Computed values

crystal & symmetry & case & theory & computed electronic band gap [eV] \\
\hline
Sr2PtNiO6 (11-20) surface & R-3, #148 & 11.1 Å film & HSEsol & 0.76 \\
Sr3Au2Ga4 & C2/m, #12 & - & HSE06 & 0.00 \\